BaSrCaMoO6 (space group F-43m) by RPBE (remark: doubtful: it includes the strain energy of another functional's geometry) => energy of mixing ΔE_mix (reference states: Ba₂CaMoO₆ and Sr₂CaMoO₆, both in space group Fm-3m) 3.048 meV/atom